Calculated properties

1. KHI₂ [I4/mcm], +3% equibiaxial strain in (001): vdW-DF3-opt1 mean in-plane stress, positive in tension 0.922 GPa
2. tiemannite (mercuric selenide), +1% equibiaxial strain in (110): HSE06 mean in-plane stress, positive in tension 0.764 GPa
3. rhombohedral barium bismuth oxide [R-3], +0.75% equibiaxial strain in (11-20): PET-MAD-S 1.6 (machine-learned potential) mean in-plane stress, positive in tension 0.650 GPa
4. Bi₂SnIn₂ [C2/m], +1% equibiaxial strain in (100): rev-vdW-DF2 mean in-plane stress, positive in tension 0.460 GPa
5. K3GeSe3 [C2/m], -3.6% biaxial strain in the (010) plane, other dimensions held: PBEsol mean in-plane stress, positive in tension -2.263 GPa
6. WO3 [P-421m], -1.5% biaxial strain in the (100) plane: vdW-DF-C09 mean in-plane stress, positive in tension -0.525 GPa
7. WSe3 [Pm-3m], +0.8% biaxial strain in the (001) plane: r²SCAN mean in-plane stress, positive in tension 1.249 GPa
8. RbBrF6 [R-3m], -1.5% biaxial strain in the (10-10) plane: TM mean in-plane stress, positive in tension -0.870 GPa
9. Ga₅InAs₃Sb₃ [P3m1], +2.4% biaxial strain in (0001), no Poisson relaxation: r²SCAN mean in-plane stress, positive in tension 3.080 GPa
10. Cu₂BaGeS₃Se [P1], -1% equibiaxial strain in (100): PET-OMat-S (machine-learned potential) (remark: doubtful: this method may have relaxed the cell to another structure than the given one) mean in-plane stress, positive in tension -0.447 GPa
11. Mo₂WSe₂Te₄ [P3m1], +2% equibiaxial strain in (0001): SCAN+rVV10 mean in-plane stress, positive in tension 3.274 GPa
12. Cs4Cu3Ag [Pmm2], +2% biaxial strain in the (001) plane: PBEsol mean in-plane stress, positive in tension 0.397 GPa